Task: estimate the PET-OMAD-S (machine-learned potential) result for monoclinic W3MoO12 (space group Pm) (remark: doubtful: the cell and its end members may not have kept one structure).
Answer: energy of mixing from WO3 and MoO3 in the Pbcm structure 2.066 meV/atom